Computed values

Mn2Fe2Ni2Pd (Imm2) / MACE-MPA-0 (machine-learned potential) / G_VRH: 73.54 GPa / Hill-averaged Young's modulus: 184.6 GPa / ω_max(Γ) of the simulation cell: 220.8 1/cm / formation energy referenced to the Imm2 phases of Mn2Fe2Pd3 and Mn2Fe2Ni3: 13.84 meV atom⁻¹ / Hill-averaged Poisson ratio: 0.255 / longitudinal acoustic velocity (polycrystalline average): 5.032 km s⁻¹